Ti4Al2CN [P-3m1, #164] was studied in DFT (PBEsol), where its phonon-limited in-plane resistivity ρab at 300 K equals 25.04 μΩ-cm, its phonon resistivity ρph parallel to c at T = 300 K equals 49.22 μΩ-cm, its dimensionless electron–phonon coupling λel-ph equals 0.412 and its electronic MFP λe (T = 300 K) equals 7.625 nm. Experimentally, Ti2AlC0.5N0.5 (alloy, MAX phase, P63/mmc) has a resistivity of 36 μΩ cm (300 K, residual resistivity ratio 2.86).